Relaxed structures from a DFT study of SiH4 adsorbed on Mo(110) precovered with 6.2 I per nm²

They can include metastable forms and reference structures, such as a clean host or a free molecule. Learned potentials proposed many of the starting structures, and made any amorphous part.

A slab (H4I7Mo64Si), relaxed in rev-vdW-DF2 with the first 32 atoms held:
76
Lattice="10.9074 0 0 -3.6358 10.2836 0 0 0 27.5" pbc="T T F"
Mo 0 0 6
Mo 2.727 0 6
Mo 5.454 0 6
Mo 8.181 0 6
Mo -0.909 2.571 6
Mo 1.818 2.571 6
Mo 4.545 2.571 6
Mo 7.272 2.571 6
Mo -1.818 5.142 6
Mo 0.909 5.142 6
Mo 3.636 5.142 6
Mo 6.363 5.142 6
Mo -2.727 7.713 6
Mo 0 7.713 6
Mo 2.727 7.713 6
Mo 5.454 7.713 6
Mo 0.909 1.285 8.226
Mo 3.636 1.285 8.226
Mo 6.363 1.285 8.226
Mo 9.089 1.285 8.226
Mo 0 3.856 8.226
Mo 2.727 3.856 8.226
Mo 5.454 3.856 8.226
Mo 8.181 3.856 8.226
Mo -0.909 6.427 8.226
Mo 1.818 6.427 8.226
Mo 4.545 6.427 8.226
Mo 7.272 6.427 8.226
Mo -1.818 8.998 8.226
Mo 0.909 8.998 8.226
Mo 3.636 8.998 8.226
Mo 6.363 8.998 8.226
Mo 0.001 0.012 10.437
Mo 3.634 5.128 10.435
Mo 2.745 7.712 10.425
Mo 8.162 7.713 10.425
Mo -0.9 2.56 10.46
Mo 1.818 2.571 10.47
Mo 4.536 2.582 10.459
Mo 7.271 2.571 10.457
Mo -1.815 5.149 10.483
Mo 0.91 5.148 10.454
Mo 6.372 5.147 10.487
Mo 0 7.713 10.478
Mo 5.454 7.713 10.454
Mo -0.911 10.278 10.455
Mo 1.815 10.278 10.483
Mo 4.535 10.279 10.487
Mo 4.478 6.455 12.547
Mo 6.429 8.97 12.549
Mo 0.929 1.264 12.564
Mo 6.314 1.342 12.574
Mo 8.232 3.799 12.57
Mo 2.704 3.879 12.563
Mo 1.839 6.411 12.641
Mo -1.006 6.476 12.578
Mo 1.007 8.949 12.575
Mo -1.84 9.014 12.641
Mo 3.626 1.285 12.743
Mo 9.075 1.291 12.716
Mo 5.469 3.85 12.719
Mo 0.01 3.858 12.742
Mo 7.261 6.405 12.757
Mo 3.646 9.021 12.758
I 0.366 5.793 14.948
I 5.444 7.712 14.87
I -0.359 9.648 14.935
I -0.15 1.967 15
I 3.779 3.175 14.998
I 7.127 0.541 15.063
I 7.396 4.59 15.05
H -2.681 7.756 16.792
H -1.941 5.845 18.107
Si -2.069 7.33 18.083
H -0.719 7.946 18.219
H 7.974 7.772 19.213

A slab (H4I7Mo64Si), relaxed in rev-vdW-DF2 with the first 32 atoms held:
76
Lattice="10.9074 0 0 -3.6358 10.2836 0 0 0 27.5" pbc="T T F"
Mo 0 0 6
Mo 2.727 0 6
Mo 5.454 0 6
Mo 8.181 0 6
Mo -0.909 2.571 6
Mo 1.818 2.571 6
Mo 4.545 2.571 6
Mo 7.272 2.571 6
Mo -1.818 5.142 6
Mo 0.909 5.142 6
Mo 3.636 5.142 6
Mo 6.363 5.142 6
Mo -2.727 7.713 6
Mo 0 7.713 6
Mo 2.727 7.713 6
Mo 5.454 7.713 6
Mo 0.909 1.285 8.226
Mo 3.636 1.285 8.226
Mo 6.363 1.285 8.226
Mo 9.089 1.285 8.226
Mo 0 3.856 8.226
Mo 2.727 3.856 8.226
Mo 5.454 3.856 8.226
Mo 8.181 3.856 8.226
Mo -0.909 6.427 8.226
Mo 1.818 6.427 8.226
Mo 4.545 6.427 8.226
Mo 7.272 6.427 8.226
Mo -1.818 8.998 8.226
Mo 0.909 8.998 8.226
Mo 3.636 8.998 8.226
Mo 6.363 8.998 8.226
Mo 0.002 0.012 10.437
Mo 3.634 5.128 10.436
Mo 2.745 7.712 10.425
Mo 8.162 7.714 10.425
Mo -0.9 2.56 10.46
Mo 1.818 2.571 10.47
Mo 4.536 2.582 10.459
Mo 7.271 2.572 10.457
Mo -1.815 5.149 10.483
Mo 0.91 5.148 10.454
Mo 6.372 5.147 10.487
Mo 0 7.713 10.477
Mo 5.454 7.713 10.454
Mo -0.911 10.278 10.455
Mo 1.815 10.278 10.483
Mo 4.535 10.279 10.487
Mo 4.478 6.455 12.547
Mo 6.429 8.971 12.549
Mo 0.929 1.264 12.565
Mo 6.315 1.342 12.574
Mo 8.232 3.799 12.57
Mo 2.704 3.879 12.563
Mo 1.839 6.411 12.641
Mo -1.006 6.476 12.578
Mo 1.007 8.949 12.575
Mo -1.84 9.015 12.641
Mo 3.626 1.285 12.742
Mo 9.075 1.292 12.715
Mo 5.469 3.85 12.719
Mo 0.01 3.858 12.743
Mo 7.262 6.405 12.757
Mo 3.646 9.021 12.758
I 0.366 5.793 14.948
I 5.444 7.712 14.87
I -0.36 9.648 14.935
I -0.151 1.967 15
I 3.779 3.176 14.997
I 7.125 0.541 15.064
I 7.397 4.59 15.051
H -2.682 7.769 16.8
H -1.994 5.851 18.133
Si -2.067 7.338 18.088
H -0.693 7.905 18.195
H 8.01 7.829 19.224

A slab (H4I7Mo64Si), relaxed in rev-vdW-DF2 with the first 32 atoms held:
76
Lattice="10.9074 0 0 -3.6358 10.2836 0 0 0 27.5" pbc="T T F"
Mo 0 0 6
Mo 2.727 0 6
Mo 5.454 0 6
Mo 8.181 0 6
Mo -0.909 2.571 6
Mo 1.818 2.571 6
Mo 4.545 2.571 6
Mo 7.272 2.571 6
Mo -1.818 5.142 6
Mo 0.909 5.142 6
Mo 3.636 5.142 6
Mo 6.363 5.142 6
Mo -2.727 7.713 6
Mo 0 7.713 6
Mo 2.727 7.713 6
Mo 5.454 7.713 6
Mo 0.909 1.285 8.226
Mo 3.636 1.285 8.226
Mo 6.363 1.285 8.226
Mo 9.089 1.285 8.226
Mo 0 3.856 8.226
Mo 2.727 3.856 8.226
Mo 5.454 3.856 8.226
Mo 8.181 3.856 8.226
Mo -0.909 6.427 8.226
Mo 1.818 6.427 8.226
Mo 4.545 6.427 8.226
Mo 7.272 6.427 8.226
Mo -1.818 8.998 8.226
Mo 0.909 8.998 8.226
Mo 3.636 8.998 8.226
Mo 6.363 8.998 8.226
Mo 5.459 0.012 10.428
Mo 8.164 0.005 10.422
Mo 4.56 2.541 10.415
Mo 6.366 5.142 10.447
Mo -0.02 7.723 10.448
Mo 1.813 2.58 10.47
Mo 7.279 2.582 10.464
Mo 9.984 2.585 10.453
Mo 3.634 5.149 10.469
Mo 9.083 5.12 10.463
Mo 0.908 5.151 10.475
Mo -2.711 7.732 10.46
Mo 2.732 7.719 10.47
Mo 5.439 7.71 10.461
Mo -3.613 10.263 10.489
Mo -0.905 10.279 10.492
Mo 5.435 3.847 12.539
Mo 0.884 1.306 12.585
Mo 3.632 1.252 12.63
Mo 9.07 1.289 12.562
Mo 2.812 3.799 12.576
Mo -0.964 6.442 12.617
Mo 7.275 6.478 12.568
Mo 0.872 8.992 12.583
Mo 3.6 9.014 12.595
Mo 6.33 9.047 12.615
Mo 6.337 1.223 12.698
Mo -0.011 3.866 12.691
Mo 8.179 3.897 12.705
Mo 1.808 6.409 12.697
Mo 4.575 6.422 12.663
Mo -1.938 9.038 13.274
H -0.995 6.262 14.426
H 0.924 9.068 14.406
Si 0.005 7.667 14.547
I 9.474 2.662 14.932
I 1.691 4.576 14.947
I 6.427 5.026 14.863
H -1.346 8.52 14.883
I 2.276 0.979 15.028
I 3.567 7.658 15.004
I 6.941 8.859 15.306
I 6.099 1.181 15.421
H 0.323 7.45 15.992

A slab (H4I7Mo64Si), relaxed in rev-vdW-DF2 with the first 32 atoms held:
76
Lattice="10.9074 0 0 -3.6358 10.2836 0 0 0 27.5" pbc="T T F"
Mo 0 0 6
Mo 2.727 0 6
Mo 5.454 0 6
Mo 8.181 0 6
Mo -0.909 2.571 6
Mo 1.818 2.571 6
Mo 4.545 2.571 6
Mo 7.272 2.571 6
Mo -1.818 5.142 6
Mo 0.909 5.142 6
Mo 3.636 5.142 6
Mo 6.363 5.142 6
Mo -2.727 7.713 6
Mo 0 7.713 6
Mo 2.727 7.713 6
Mo 5.454 7.713 6
Mo 0.909 1.285 8.226
Mo 3.636 1.285 8.226
Mo 6.363 1.285 8.226
Mo 9.089 1.285 8.226
Mo 0 3.856 8.226
Mo 2.727 3.856 8.226
Mo 5.454 3.856 8.226
Mo 8.181 3.856 8.226
Mo -0.909 6.427 8.226
Mo 1.818 6.427 8.226
Mo 4.545 6.427 8.226
Mo 7.272 6.427 8.226
Mo -1.818 8.998 8.226
Mo 0.909 8.998 8.226
Mo 3.636 8.998 8.226
Mo 6.363 8.998 8.226
Mo 0.001 0.013 10.438
Mo 3.634 5.128 10.434
Mo 2.746 7.712 10.424
Mo 8.163 7.714 10.426
Mo -0.9 2.561 10.461
Mo 1.817 2.571 10.471
Mo 4.536 2.582 10.459
Mo 7.272 2.57 10.456
Mo -1.815 5.148 10.484
Mo 0.91 5.149 10.453
Mo 6.372 5.146 10.486
Mo 0 7.713 10.477
Mo 5.454 7.713 10.454
Mo -0.91 10.278 10.455
Mo 1.815 10.278 10.482
Mo 4.536 10.279 10.487
Mo 4.479 6.451 12.544
Mo 0.931 1.262 12.565
Mo 6.313 1.342 12.573
Mo 8.227 3.8 12.574
Mo 2.704 3.879 12.563
Mo 1.84 6.41 12.639
Mo -1.006 6.476 12.578
Mo 1.008 8.949 12.574
Mo -1.839 9.015 12.644
Mo 6.43 8.968 12.552
Mo 3.626 1.285 12.742
Mo 9.074 1.292 12.72
Mo 5.468 3.848 12.713
Mo 0.011 3.859 12.743
Mo 7.262 6.404 12.758
Mo 3.646 9.021 12.757
I 0.369 5.798 14.945
I 5.428 7.704 14.869
I -0.35 9.646 14.939
I -0.145 1.982 14.995
I 3.787 3.178 14.997
I 7.142 0.55 15.059
I 7.416 4.604 15.062
H -2.424 7.341 16.794
H -3.347 9.575 17.101
Si -2.805 8.373 17.8
H -1.604 8.761 18.594
H 7.06 7.818 18.71

A slab (H4I7Mo64Si), relaxed in rev-vdW-DF2 with the first 32 atoms held:
76
Lattice="10.9074 0 0 -3.6358 10.2836 0 0 0 27.5" pbc="T T F"
Mo 0 0 6
Mo 2.727 0 6
Mo 5.454 0 6
Mo 8.181 0 6
Mo -0.909 2.571 6
Mo 1.818 2.571 6
Mo 4.545 2.571 6
Mo 7.272 2.571 6
Mo -1.818 5.142 6
Mo 0.909 5.142 6
Mo 3.636 5.142 6
Mo 6.363 5.142 6
Mo -2.727 7.713 6
Mo 0 7.713 6
Mo 2.727 7.713 6
Mo 5.454 7.713 6
Mo 0.909 1.285 8.226
Mo 3.636 1.285 8.226
Mo 6.363 1.285 8.226
Mo 9.089 1.285 8.226
Mo 0 3.856 8.226
Mo 2.727 3.856 8.226
Mo 5.454 3.856 8.226
Mo 8.181 3.856 8.226
Mo -0.909 6.427 8.226
Mo 1.818 6.427 8.226
Mo 4.545 6.427 8.226
Mo 7.272 6.427 8.226
Mo -1.818 8.998 8.226
Mo 0.909 8.998 8.226
Mo 3.636 8.998 8.226
Mo 6.363 8.998 8.226
Mo 5.459 0.012 10.428
Mo 8.164 0.005 10.422
Mo 4.56 2.542 10.416
Mo 6.366 5.142 10.447
Mo -0.02 7.723 10.448
Mo 1.812 2.58 10.47
Mo 7.278 2.582 10.464
Mo 9.984 2.585 10.453
Mo 3.633 5.149 10.469
Mo 9.082 5.12 10.463
Mo 0.908 5.151 10.475
Mo -2.711 7.733 10.46
Mo 2.732 7.719 10.469
Mo 5.438 7.711 10.46
Mo -3.613 10.264 10.488
Mo -0.904 10.279 10.492
Mo 5.434 3.848 12.54
Mo 0.884 1.306 12.585
Mo 3.632 1.252 12.63
Mo 9.07 1.29 12.561
Mo 2.812 3.799 12.576
Mo -0.965 6.443 12.617
Mo 7.274 6.479 12.568
Mo 0.872 8.992 12.581
Mo 3.599 9.014 12.595
Mo 6.329 9.048 12.616
Mo 6.338 1.223 12.698
Mo -0.011 3.867 12.692
Mo 8.178 3.897 12.706
Mo 1.808 6.408 12.696
Mo 4.575 6.423 12.662
Mo -1.94 9.04 13.274
H -0.996 6.263 14.425
H 0.92 9.071 14.406
Si 0.004 7.67 14.547
I 9.475 2.661 14.933
I 1.689 4.576 14.947
I 6.428 5.025 14.865
H -1.349 8.52 14.884
I 2.276 0.98 15.029
I 3.567 7.658 15.004
I 6.936 8.863 15.307
I 6.1 1.181 15.421
H 0.322 7.451 15.991

A slab (H4I7Mo64Si), relaxed in rev-vdW-DF2 with the first 32 atoms held:
76
Lattice="10.9074 0 0 -3.6358 10.2836 0 0 0 25" pbc="T T F"
Mo 0 0 6
Mo 2.727 0 6
Mo 5.454 0 6
Mo 8.181 0 6
Mo -0.909 2.571 6
Mo 1.818 2.571 6
Mo 4.545 2.571 6
Mo 7.272 2.571 6
Mo -1.818 5.142 6
Mo 0.909 5.142 6
Mo 3.636 5.142 6
Mo 6.363 5.142 6
Mo -2.727 7.713 6
Mo 0 7.713 6
Mo 2.727 7.713 6
Mo 5.454 7.713 6
Mo 0.909 1.285 8.226
Mo 3.636 1.285 8.226
Mo 6.363 1.285 8.226
Mo 9.089 1.285 8.226
Mo 0 3.856 8.226
Mo 2.727 3.856 8.226
Mo 5.454 3.856 8.226
Mo 8.181 3.856 8.226
Mo -0.909 6.427 8.226
Mo 1.818 6.427 8.226
Mo 4.545 6.427 8.226
Mo 7.272 6.427 8.226
Mo -1.818 8.998 8.226
Mo 0.909 8.998 8.226
Mo 3.636 8.998 8.226
Mo 6.363 8.998 8.226
Mo 5.462 0.001 10.448
Mo 7.257 2.581 10.412
Mo -1.816 5.134 10.448
Mo 2.728 0.005 10.47
Mo 10.897 0.006 10.458
Mo -0.895 2.562 10.468
Mo 1.834 2.56 10.458
Mo 4.542 2.592 10.476
Mo 0.913 5.139 10.472
Mo 3.628 5.148 10.487
Mo 6.344 5.136 10.475
Mo -0.019 7.725 10.45
Mo 2.73 7.712 10.471
Mo 5.469 7.701 10.458
Mo 8.175 7.711 10.468
Mo 4.557 10.274 10.468
Mo 9.005 1.347 12.532
Mo -1.867 9.033 12.545
Mo 3.684 1.273 12.564
Mo 6.339 1.274 12.637
Mo 0.069 3.825 12.573
Mo 5.517 3.813 12.62
Mo 8.181 3.884 12.639
Mo 7.304 6.384 12.563
Mo 1.738 6.487 12.562
Mo 3.689 8.947 12.573
Mo 0.911 1.297 12.748
Mo -0.92 6.416 12.741
Mo 4.536 6.43 12.749
Mo 0.918 9.012 12.742
Mo 6.35 8.992 12.749
Mo 2.723 3.866 12.754
I 10.08 0.591 14.956
I 2.689 1.987 15.025
H 5.754 3.677 14.976
I -1.223 4.47 14.968
I 2.745 5.77 14.989
I 6.288 7.107 15.013
I -0.79 8.268 14.97
I 2.643 9.943 14.967
Si 5.863 3.604 16.491
H 5.933 2.171 16.891
H 7.105 4.306 16.916
H 4.675 4.251 17.113

A slab (I7Mo64), relaxed in rev-vdW-DF2 with the first 32 atoms held:
71
Lattice="10.9074 0 0 -3.6358 10.2836 0 0 0 27.5" pbc="T T F"
Mo 0 0 6
Mo 2.727 0 6
Mo 5.454 0 6
Mo 8.181 0 6
Mo -0.909 2.571 6
Mo 1.818 2.571 6
Mo 4.545 2.571 6
Mo 7.272 2.571 6
Mo -1.818 5.142 6
Mo 0.909 5.142 6
Mo 3.636 5.142 6
Mo 6.363 5.142 6
Mo -2.727 7.713 6
Mo 0 7.713 6
Mo 2.727 7.713 6
Mo 5.454 7.713 6
Mo 0.909 1.285 8.226
Mo 3.636 1.285 8.226
Mo 6.363 1.285 8.226
Mo 9.089 1.285 8.226
Mo 0 3.856 8.226
Mo 2.727 3.856 8.226
Mo 5.454 3.856 8.226
Mo 8.181 3.856 8.226
Mo -0.909 6.427 8.226
Mo 1.818 6.427 8.226
Mo 4.545 6.427 8.226
Mo 7.272 6.427 8.226
Mo -1.818 8.998 8.226
Mo 0.909 8.998 8.226
Mo 3.636 8.998 8.226
Mo 6.363 8.998 8.226
Mo 2.727 0.019 10.445
Mo 9.992 2.562 10.45
Mo 6.345 5.136 10.445
Mo 2.734 7.722 10.45
Mo 4.568 10.267 10.409
Mo 5.438 0.003 10.47
Mo 1.82 2.569 10.487
Mo 4.559 2.561 10.469
Mo 7.264 2.585 10.47
Mo -1.811 5.142 10.47
Mo 0.915 5.137 10.461
Mo 3.638 5.14 10.487
Mo -2.725 7.712 10.465
Mo 0.003 7.707 10.47
Mo 5.466 7.722 10.461
Mo 7.267 10.269 10.461
Mo 6.463 1.215 12.498
Mo 0.885 1.296 12.599
Mo 9.153 1.263 12.641
Mo 2.771 3.825 12.57
Mo 8.122 3.932 12.604
Mo -0.898 6.421 12.607
Mo 4.528 6.446 12.599
Mo 7.312 6.405 12.62
Mo 3.68 8.945 12.641
Mo -1.783 8.969 12.619
Mo 0.819 9.03 12.606
Mo -0.032 3.845 12.706
Mo 1.819 6.462 12.707
Mo 6.285 9.054 12.652
Mo 3.632 1.272 12.796
Mo 5.466 3.866 12.796
I 5.476 1.91 14.936
I 1.514 4.714 14.912
I 7.775 8 14.909
I 9.16 2.849 14.965
I 2.187 8.407 14.963
I 1.948 1.033 15.145
I 5.134 5.533 15.146
